Simulation summary

r²SCAN ΔSCF on r²SCAN+rVV10 geometries predicts that a surface Ru atom (bonded to 6 Al and 4 Ru, and to C and Si of the adsorbate; 0.2 Å above the adsorbate-free surface's top heavy atom) beside reacted SiMe3Cl (split into C2H6Si (on Ru), CH3 (on Ru) and Cl (on Al and Ru)) on bare RuAl (110) substrate (coverage 1.00 per nm²) (remark: its lab check passed, but had no case like this; its calibration, in a metal, may not carry over; other products may be lower) has a Ru 3d5/2 core-electron binding energy (CEBE) from EF on a scale anchored to one measured line of 279.13 eV. r²SCAN ΔSCF on r²SCAN+rVV10 geometries gives a surface Ru atom (bonded to O and 9 Ru, and to N of the adsorbate; 1.0 Å below the adsorbate-free surface's top heavy atom) beside intact adsorbed NH2 on Ru(0001) with a quarter monolayer of atomic oxygen adsorbed at hcp hollows in a (2×2) arrangement (coverage 0.99 per nm²) a Ru 3d5/2 core-electron binding energy (CEBE) from EF on a scale anchored to one measured line of 280.19 eV, an EB(Ru 3d5/2) − EB(substrate Ru 3d5/2) of 0.19 eV, an initial-state term of ΔEB(Ru 3d5/2) relative to the substrate line of 0.24 eV and a final-state contribution to the Ru 3d5/2 core-level shift relative to the substrate peak of -0.05 eV.